Computed values

Q: What does r2SCAN give for Mn₂FeIn (F-43m) (remark: not the ground state; doubtful)?
A: The C11 is 38.94 GPa, the C12 is 107.4 GPa and the C44 is -0.14 GPa.